Computed values

formula  space group  case  theory  average DOS within approximately ±0.2 eV of the Fermi level [states/eV per atom]
W2MoSi6  C2/m  (100) surface, 3.9 Å film  RPBE  0.853
ruthenium nickel silicide RuNiSi2  -  (110)-cut slab, ~8 Å thick  DFT-LDA  0.574
AgInBi  Imm2  (100) surface, 8.0 Å film  r2SCAN meta-GGA  0.342
ruthenium germanide RuGe2  -  (111)-cut slab, around 14 angstroms thick, outermost germanium swapped out for silicon  DFT-LDA  0.682